When a Ni dopant on a Rh site in Al₂RhRu (Fm-3m) (1 out of 8) is calculated with HSE06 (remark: doubtful), the substitution energy is 1.00 eV.